Computed values

HSE06 on r2SCAN geometries gives the 3C polytype of SiC (F-43m) with bismuth substituting for 3.7% of the carbon at a dopant density of 1.8×10²¹ cm⁻³ (periodic array of neutral dopants, at the undoped r2SCAN lattice, no spin-orbit coupling) (remark: this method missed its lab check) a calculated shift in band-gap energy when the undoped host is given as many electrons, balanced by a uniform positive background charge of -0.076 eV, a Drude effective mass of the pure host with as many conduction electrons on a homogeneous positive background of 0.363 m₀ and an unscreened Drude plasma energy with the dopants replaced by jellium at the same free-electron density of 2.61 eV.

DFT-r2SCAN gives Ga-doped SiGe (F-43m, 2.2×10²⁰ cm⁻³, 0.926% of Ge sites substituted) (ordered alloy, periodic array of neutral dopants, at the undoped r2SCAN lattice, no spin-orbit coupling) (remark: the same calculation in HSE06 missed its lab check) a calculated band-gap change ΔE$_{g}$ for jellium hole doping of the pure host to the same carrier concentration of 0.005 eV, a conductivity effective mass of the undoped host with an equal hole concentration in jellium of 0.288 m₀ and an unscreened plasma energy of the undoped host at the same hole concentration with a jellium background of 1.02 eV.

TASK on r2SCAN geometries gives InGaZnO4 (R3m) with Ge on 6.25% of the Ga sites (7.7×10²⁰ cm⁻³) (crystal with Ga and Zn in separate layers, periodic array of neutral dopants, at the undoped r2SCAN lattice, no spin-orbit coupling) (remark: the same calculation in HSE06 missed its lab check) a calculated shift in band-gap energy when the undoped host is given as many electrons, balanced by a uniform positive background charge of -0.023 eV, a blue shift of the absorption edge of the undoped host at the same electron concentration in jellium of 0.906 eV, a Drude effective mass of the pure host with as many conduction electrons on a homogeneous positive background of 0.399 m₀ and an unscreened Drude plasma energy with the dopants replaced by jellium at the same free-electron density of 1.63 eV.

DFT-r2SCAN predicts that hydrogen-doped R3m InGaZnO$_{4}$ with a dopant concentration of 1.4×10²¹ cm⁻³ (2.78% of the oxygen sites) (crystal with Ga and Zn in separate layers, periodic array of neutral dopants, site beside 1 Ga and 3 Zn, at the undoped r2SCAN lattice, site symmetry m, no spin-orbit coupling) (remark: the same calculation in HSE06 missed its lab check) has a calculated shift in band-gap energy when the undoped host is given as many electrons, balanced by a uniform positive background charge of -0.002 eV, a blue shift of the absorption edge of the undoped host at the same electron concentration in jellium of 1.355 eV, a Drude effective mass of the pure host with as many conduction electrons on a homogeneous positive background of 0.465 m₀ and an unscreened Drude plasma energy with the dopants replaced by jellium at the same free-electron density of 2.01 eV.

HSE06 on r2SCAN geometries gives Si$_{3}$Ge in the P-4m2 structure with 4.17% Ga occupancy of the Si sublattice (1.5×10²¹ cm⁻³) (ordered alloy, periodic array of neutral dopants, site beside 2 Si and 2 Ge, at the undoped r2SCAN lattice, site symmetry mm2, no spin-orbit coupling) (remark: this method missed its lab check; another form is close in energy, and other methods may prefer it) a calculated band-gap change ΔE$_{g}$ for jellium hole doping of the pure host to the same carrier concentration of -0.002 eV, a conductivity effective mass of the undoped host with an equal hole concentration in jellium of 0.374 m₀ and an unscreened plasma energy of the undoped host at the same hole concentration with a jellium background of 2.36 eV.

r2SCAN on r2SCAN+rVV10 geometries predicts that 2H-MoS2 (P63/mmc) with As on 1% of the S sites (3.7×10²⁰ cm⁻³) (bulk layered crystal, periodic array of neutral dopants, at the undoped r2SCAN+rVV10 lattice, no spin-orbit coupling) (remark: the same calculation in HSE06 missed its lab check) has a calculated band-gap change ΔE$_{g}$ for jellium hole doping of the pure host to the same carrier concentration of 0.004 eV, a conductivity effective mass of the undoped host with an equal hole concentration in jellium of 0.787 m₀ and an unscreened plasma energy of the undoped host at the same hole concentration with a jellium background of 0.804 eV.

LAK on r2SCAN geometries predicts that InP (F-43m) with Be on 3.7% of the In sites (7.3×10²⁰ cm⁻³) (periodic array of neutral dopants, at the undoped r2SCAN+rVV10 lattice, no spin-orbit coupling) (remark: the same calculation in HSE06 missed its lab check) has a calculated band-gap change ΔE$_{g}$ for jellium hole doping of the pure host to the same carrier concentration of 0.011 eV, a blue shift of the absorption edge of the undoped host at the same hole concentration in jellium of 0.358 eV, a conductivity effective mass of the undoped host with an equal hole concentration in jellium of 0.558 m₀ and an unscreened plasma energy of the undoped host at the same hole concentration with a jellium background of 1.34 eV.

DFT-r2SCAN gives Si$_{3}$Ge (P-4m2) doped with indium to 7.5×10²⁰ cm⁻³ (2.08% of the silicon sites) (ordered alloy, periodic array of neutral dopants, site beside 2 Si and 2 Ge, at the undoped r2SCAN lattice, site symmetry mm2, no spin-orbit coupling) (remark: the same calculation in HSE06 missed its lab check; another form is close in energy, and other methods may prefer it) a calculated band-gap change ΔE$_{g}$ for jellium hole doping of the pure host to the same carrier concentration of 0.016 eV, a conductivity effective mass of the undoped host with an equal hole concentration in jellium of 0.345 m₀ and an unscreened plasma energy of the undoped host at the same hole concentration with a jellium background of 1.74 eV.